r2SCAN+rVV10 run on vitreous SrTiO3, reaction Ti-O + NH3 → Ti-NH2 + H-O of one molecule with one Ti-O bond, at one 1.83 Å bond picked as typical, with the attacked Ti bonded to 5 O, and the leaving O to 2 Ti and 2 Sr at angles of 90°, 94° and 129° to the bond, with the molecule beside it, before it reacts (remark: a learned potential made the glass; other bonds change too) finished: Bader effective charge of the Ti being attacked = 2.22 e, q_Bader(leaving O) = -1.31 e, partial charge (Bader) on the molecule's N = -1.36 e, q_Bader(transferred H) = 0.47 e
r2SCAN+rVV10 run on vitreous TiO2, reaction Ti-O + H2S → Ti-SH + H-O of one molecule with one Ti-O bond, at one 2.08 Å bond picked for a low transition state and for a low product, with the attacked Ti bonded to 5 O, and the leaving O to 2 Ti at an angle of 143° to the bond, before the molecule comes (remark: a learned potential made the glass) finished: Bader effective charge of the Ti being attacked = 2.32 e, q_Bader(leaving O) = -1.04 e